DFT results

When the neutral point defect Va_Sb in a sheet of GaAl3N3Sb (32-atom supercell, elemental reference states) is calculated with PBEsol, the formation energy is 0.39 eV.
When SrAuAs (P63/mmc) is calculated with PBEsol, the mean atomic volume is 24.0 Å^3/atom.
We ran r²SCAN on the point defect Br_Te in Y5Te (yttrium telluride) (P4/mmm) (sublattice concentration 1/4) and found that its N(E) within ~0.4 eV of EF is 1.282 states/eV per atom.
When Zr substituting for Cu in LaCuO3 (R-3c) (1 in 8) is calculated with r²SCAN (remark: doubtful: a missing or small moment may come from starting with too little spin, or none), the substitution energy E_sub is -7.96 eV.